DFT results

When AlAuNd (Pnma) is calculated with r2SCAN meta-GGA, the states at Fermi level with spin-orbit coupling is 0.69 per eV per atom.
We ran r2SCAN meta-GGA on CaIrY (C2/m) and found that its states at Fermi level with spin-orbit coupling is 0.64 per eV per atom and its cohesive energy with spin-orbit coupling is 4.72 eV/atom.
We ran r2SCAN meta-GGA on HfPd3Zn2 (P-3m1) and found that its states at Fermi level with spin-orbit coupling is 0.45 per eV per atom.
We ran r2SCAN+rVV10 on CsYbTe4 (P4/nbm) and found that its states at Fermi level with spin-orbit coupling is 0.68 per eV per atom.
We ran r2SCAN meta-GGA on Y3Os2O10 (P-1) and found that its states at Fermi level with spin-orbit coupling is 0.11 per eV per atom and its cohesive energy with spin-orbit coupling is 6.26 eV/atom.
When IrLa2Pt (Amm2) is calculated with r2SCAN meta-GGA, the states at Fermi level with spin-orbit coupling is 0.52 per eV per atom and the cohesive energy with spin-orbit coupling is 5.79 eV/atom.
When GeSc8Se3Te4 (R-3m) is calculated with r2SCAN meta-GGA, the states at Fermi level with spin-orbit coupling is 0.53 per eV per atom.
We ran r2SCAN meta-GGA on InIrRuSc (Pmmm) and found that its states at Fermi level with spin-orbit coupling is 0.44 per eV per atom.
We ran r2SCAN meta-GGA on CoIrNiTi (Pmmm) and found that its states at Fermi level with spin-orbit coupling is 0.49 per eV per atom and its cohesive energy with spin-orbit coupling is 5.57 eV/atom.
When Au2In4Mg5 (Pbam) is calculated with r2SCAN meta-GGA, the states at Fermi level with spin-orbit coupling is 0.33 per eV per atom.
We ran r2SCAN meta-GGA on GaIr2LaSi (P4/nmm) and found that its states at Fermi level with spin-orbit coupling is 0.61 per eV per atom.
When Rh2VW (P4/mmm) is calculated with r2SCAN meta-GGA, the states at Fermi level with spin-orbit coupling is 0.77 per eV per atom and the cohesive energy with spin-orbit coupling is 5.95 eV/atom.
When CuLa2Pt3Sb4 (P-4m2) is calculated with r2SCAN meta-GGA, the states at Fermi level with spin-orbit coupling is 0.29 per eV per atom.
When As3Ba2PdPt4 (P-4m2) is calculated with r2SCAN meta-GGA, the states at Fermi level with spin-orbit coupling is 0.52 per eV per atom.
We ran r2SCAN meta-GGA on AuIn3La2 (Pmm2) and found that its states at Fermi level with spin-orbit coupling is 0.63 per eV per atom.
We ran r2SCAN+rVV10 on AgAs4GeSn2 (I-42m) and found that its states at Fermi level with spin-orbit coupling is 0.28 per eV per atom.
We ran r2SCAN meta-GGA on AlAuNb2 (P4/mmm) and found that its states at Fermi level with spin-orbit coupling is 0.64 per eV per atom.
We ran r2SCAN meta-GGA on Pt3Sc4Zn (R-3m) and found that its states at Fermi level with spin-orbit coupling is 0.63 per eV per atom and its cohesive energy with spin-orbit coupling is 5.21 eV/atom.
When Au2Na6Pd (R-3m) is calculated with r2SCAN meta-GGA, the states at Fermi level with spin-orbit coupling is 0.31 per eV per atom.
When Bi2CoZr4 (I4/mcm) is calculated with r2SCAN meta-GGA, the states at Fermi level with spin-orbit coupling is 0.48 per eV per atom.
When Sc12Ni5Sn (Immm) is calculated with r2SCAN meta-GGA, the states at Fermi level with spin-orbit coupling is 0.89 per eV per atom.
We ran r2SCAN meta-GGA on GeInPt2 (Pmmn) and found that its states at Fermi level with spin-orbit coupling is 0.34 per eV per atom.
When Ba2CuSn3 (Fmmm) is calculated with r2SCAN meta-GGA, the states at Fermi level with spin-orbit coupling is 0.20 per eV per atom.
We ran r2SCAN meta-GGA on Ta5S8 (P63/mmc) and found that its states at Fermi level with spin-orbit coupling is 0.32 per eV per atom and its cohesive energy with spin-orbit coupling is 5.93 eV/atom.
When AgIn3Pt12 (P4/mmm) is calculated with r2SCAN meta-GGA, the states at Fermi level with spin-orbit coupling is 0.84 per eV per atom.
When Ag12S13Sb4 (I-43m) is calculated with r2SCAN meta-GGA, the states at Fermi level with spin-orbit coupling is 0.78 per eV per atom.
When indium monobismuthide (Cmce) is calculated with r2SCAN+rVV10, the states at Fermi level with spin-orbit coupling is 0.63 per eV per atom.
When AuNiPdPt (P4mm) is calculated with r2SCAN meta-GGA, the states at Fermi level with spin-orbit coupling is 0.69 per eV per atom.
When Li2OSbSc (P4/mmm) is calculated with r2SCAN meta-GGA, the states at Fermi level with spin-orbit coupling is 0.02 per eV per atom.
We ran r2SCAN+U on Cr2MnO8Sb (Cmmm) and found that its states at Fermi level with spin-orbit coupling is 0.17 per eV per atom.
When Mo8TaTi3 (Immm) is calculated with r2SCAN meta-GGA, the states at Fermi level with spin-orbit coupling is 0.64 per eV per atom.
We ran r2SCAN meta-GGA on In6IrSr2 (P-3m1) and found that its states at Fermi level with spin-orbit coupling is 0.45 per eV per atom.